First-principles data

BEEF-vdW on rev-vdW-DF2 geometries predicts that an ordered monolayer of the alkyne C12H5F17 (R-C≡CH → RCC* + ½ H2, R = 1H,1H,2H,2H-perfluorodecyl) on (111) face of bare copper (remark: this kind of calculation missed its lab check) has a packing density with the lowest energy per molecule (out of 2.6, 3.04 and 3.64) of 3.64 molecules/nm². r²SCAN+rVV10 on rev-vdW-DF2 geometries gives an ordered monolayer of the silanetriol C11H26O4Si (O-H* + R-Si(OH)3 → O-Si(OH)2R* + H2O, R = 11-hydroxyundecyl) on α-quartz SiO₂(0001) surface with a geminal silanol density of 9.7 nm⁻² (remark: this kind of calculation missed its lab check; the silanes aren't cross-linked; at one density or more, includes a rearrangement of the surface) a packing density with the lowest energy per molecule (out of 3.25 and 4.87) of 4.87 molecules/nm². optB88-vdW on rev-vdW-DF2 geometries predicts that an ordered monolayer of the carboxylic acid C13H10O2 (R-COOH → RCOO* + ½ H2, R = biphenyl-4-yl) on (0001) face of bare ruthenium (remark: this kind of calculation missed its lab check) has a packing density with the lowest energy per molecule (out of 3.17, 3.97 and 4.54) of 4.54 molecules/nm². optB88-vdW on rev-vdW-DF2 geometries gives an ordered monolayer of the alcohol C18H38O (R-OH → RO* + ½ H2, R = octadecyl) on bare Mo(110) (remark: this kind of calculation missed its lab check) a packing density with the lowest energy per molecule (out of 3.58, 4.09 and 4.77) of 3.58 molecules/nm². r²SCAN+rVV10 on rev-vdW-DF2 geometries predicts that an ordered monolayer of the sulfonic acid C18H38O3S (R-SO3H → RSO3* + H*, R = octadecyl, H* on a surface anion) on bare Cu₂O(111) surface (remark: this kind of calculation missed its lab check; a non-stoichiometric surface may be more stable; at one density or more, not every molecule is bonded to the surface; at one density or more, protons moved, so the layer isn't quite the equation's product; at one density or more, includes a rearrangement of the surface) has a packing density with the lowest energy per molecule (out of 3.23 and 4.84) of 3.23 molecules/nm². rev-vdW-DF2 predicts that an ordered monolayer of the sulfonic acid C8H18O3S (R-SO3H → RSO3* + H*, R = octyl, H* on a surface anion) on bare monoclinic HfO2(001) (remark: this kind of calculation missed its lab check; at one density or more, includes a rearrangement of the surface) has a packing density with the lowest energy per molecule (out of 2.53 and 3.79) of 2.53 molecules/nm². BEEF-vdW on rev-vdW-DF2 geometries gives an ordered monolayer of the phosphonic acid C18H39O3P (R-PO(OH)2 → RPO3H* + H*, R = octadecyl, H* on a surface anion) on bare monoclinic WO₃(001) substrate (remark: this kind of calculation missed its lab check; at one density or more, protons moved, so the layer isn't quite the equation's product) a packing density with the lowest energy per molecule (out of 1.84 and 3.69) of 1.84 molecules/nm². rev-vdW-DF2 gives an ordered monolayer of the phosphonic acid C11H25O3P (R-PO(OH)2 → RPO3H* + H*, R = undecyl, H* on a surface anion) on bare monoclinic ZrO2(-111) (remark: this kind of calculation missed its lab check; at one density or more, a proton has passed between the heads, so the equation gives their average form; at one density or more, protons moved, so the layer isn't quite the equation's product) a packing density with the lowest energy per molecule (out of 2.25 and 4.51) of 2.25 molecules/nm². BEEF-vdW on rev-vdW-DF2 geometries predicts that an ordered monolayer of the thiol C6H5F9S (R-SH → RS* + ½ H2, R = 1H,1H,2H,2H-perfluorohexyl) on (111) face of bare silver (remark: this kind of calculation missed its lab check; without the metal adatoms that real thiolates bind) has a packing density with the lowest energy per molecule (out of 2.32, 2.78 and 3.47) of 3.47 molecules/nm². rev-vdW-DF2 predicts that an ordered monolayer of the carboxylic acid C12H22O2 (R-COOH → RCOO* + H*, R = undec-10-enyl, H* on a surface anion) on bare α-Al2O3(0001) (remark: this kind of calculation missed its lab check) has a packing density with the lowest energy per molecule (out of 2.56, 3.41 and 5.11) of 3.41 molecules/nm². r²SCAN+rVV10 on rev-vdW-DF2 geometries predicts that an ordered monolayer of the sulfonic acid C12H26O3S (R-SO3H → RSO3* + ½ H2, R = dodecyl) on bare TiN(100) surface (remark: this kind of calculation missed its lab check) has a packing density with the lowest energy per molecule (out of 3.2, 3.74 and 4.48) of 4.48 molecules/nm². r²SCAN+rVV10 on rev-vdW-DF2 geometries gives an ordered monolayer of the thiol C2H6S (R-SH → RS* + ½ H2, R = ethyl) on bare W(110) (remark: this kind of calculation missed its lab check) a packing density with the lowest energy per molecule (out of 3.54, 4.04 and 4.72) of 3.54 molecules/nm². r²SCAN+rVV10 on rev-vdW-DF2 geometries gives an ordered monolayer of the carboxylic acid C19H38O2 (R-COOH → RCOO* + ½ H2, R = octadecyl) on bare Ta(110) (remark: this kind of calculation missed its lab check; at one density or more, a carboxylate has bent over, and binds through its carbon too) a packing density with the lowest energy per molecule (out of 3.72, 4.35 and 5.21) of 4.35 molecules/nm². rev-vdW-DF2 gives an ordered monolayer of the carboxylic acid C13H26O2 (R-COOH → RCOO* + ½ H2, R = dodecyl) on (111) face of bare gold (remark: this kind of calculation missed its lab check; without the herringbone reconstruction) a packing density with the lowest energy per molecule (out of 3.92, 4.58 and 5.49) of 5.49 molecules/nm². optB88-vdW on rev-vdW-DF2 geometries predicts that an ordered monolayer of the thiol C4H10S (R-SH → RS* + H*, R = butyl, H* on a surface anion) on bare rutile TiO2(110) (remark: this kind of calculation missed its lab check; sensitive to the slab's thickness; at one density or more, not every molecule is bonded to the surface; at one density or more, protons moved, so the layer isn't quite the equation's product) has a packing density with the lowest energy per molecule (out of 2.61, 3.49 and 5.23) of 3.49 molecules/nm².